According to HSE06 hybrid DFT, Ge_{Te} in sphalerite zinc telluride (1 in 16) (remark: doubtful) has a total spin moment m_s of the cell of 2 μB and a maximum local spin moment of 0.385 μB.